HfTiO4 (Pmma), (100) surface, 7.8 Å film by DFT (PBE) → ionisation energy 6.55 eV